[RPBE on rescaled r²SCAN geometries] ZrN in Fm-3m, H trapped at a vacancy of N (remark: not checked against measurements): base-10 logarithm of the number of vacancies per host atom needed to bind half of the hydrogen atoms at 100 °C = -26.1, base-10 logarithm of the number of vacancies per host atom needed to bind half of the hydrogen atoms at 400 °C = -14.6, base-10 logarithm of the number of vacancies per host atom needed to bind half of the hydrogen atoms at 800 °C = -9.4
[r2SCAN] V2AlC in P63/mmc, H trapped at a vacancy of C (remark: not checked against measurements): base-10 logarithm of the number of vacancies per host atom needed to bind half of the hydrogen atoms at 100 °C = -16.6, base-10 logarithm of the number of vacancies per host atom needed to bind half of the hydrogen atoms at 400 °C = -9.3, base-10 logarithm of the number of vacancies per host atom needed to bind half of the hydrogen atoms at 800 °C = -5.9
[r2SCAN] HfC in #225, H bound to the C vacancy (remark: not checked against measurements): base-10 logarithm of the number of vacancies per host atom needed to bind half of the hydrogen atoms at 100 °C = -25.1, base-10 logarithm of the number of vacancies per host atom needed to bind half of the hydrogen atoms at 400 °C = -13.9, base-10 logarithm of the number of vacancies per host atom needed to bind half of the hydrogen atoms at 800 °C = -8.7
[PBEsol on rescaled r²SCAN geometries] TaC in Fm-3m, H trapped at a vacancy of Ta (remark: not checked against measurements): base-10 logarithm of the number of vacancies per host atom needed to bind half of the hydrogen atoms at 100 °C = -26.3, base-10 logarithm of the number of vacancies per host atom needed to bind half of the hydrogen atoms at 400 °C = -14.9, base-10 logarithm of the number of vacancies per host atom needed to bind half of the hydrogen atoms at 800 °C = -9.6
[r2SCAN] Nb2N in #162, H bound to the Nb vacancy (remark: not checked against measurements): base-10 logarithm of the number of vacancies per host atom needed to bind half of the hydrogen atoms at 100 °C = -5.7, base-10 logarithm of the number of vacancies per host atom needed to bind half of the hydrogen atoms at 400 °C = -3.3, base-10 logarithm of the number of vacancies per host atom needed to bind half of the hydrogen atoms at 800 °C = -2.2
[r²SCAN+rVV10 on rescaled r²SCAN geometries] Ta2AlC in P63/mmc, H trapped at a vacancy of Ta (remark: not checked against measurements): base-10 logarithm of the number of vacancies per host atom needed to bind half of the hydrogen atoms at 100 °C = -5.4, base-10 logarithm of the number of vacancies per host atom needed to bind half of the hydrogen atoms at 400 °C = -3.2, base-10 logarithm of the number of vacancies per host atom needed to bind half of the hydrogen atoms at 800 °C = -2.1
[r2SCAN] RhAl in #221, H bound to the Al vacancy (remark: not checked against measurements): base-10 logarithm of the number of vacancies per host atom needed to bind half of the hydrogen atoms at 100 °C = -14.3, base-10 logarithm of the number of vacancies per host atom needed to bind half of the hydrogen atoms at 400 °C = -8.3, base-10 logarithm of the number of vacancies per host atom needed to bind half of the hydrogen atoms at 800 °C = -5.5
[r2SCAN] TaB2 in #191, H bound to the B vacancy (remark: not checked against measurements; the real crystal is probably full of vacancies, unlike this ideal one): base-10 logarithm of the number of vacancies per host atom needed to bind half of the hydrogen atoms at 100 °C = -22.0, base-10 logarithm of the number of vacancies per host atom needed to bind half of the hydrogen atoms at 400 °C = -12.4, base-10 logarithm of the number of vacancies per host atom needed to bind half of the hydrogen atoms at 800 °C = -7.9